Within r2SCAN+rVV10 on rev-vdW-DF2 geometries, an ordered monolayer of the alcohol C8H18O (R-OH → RO* + ½ H2, R = octyl) on bare Co(0001) (3.81 molecules per nm², 1 per cell) (remark: not checked against measurements; uncertain by about 0.2 μB) is found to have a change in the ferromagnetic slab's spin moment on coating of 0.4 μB per molecule.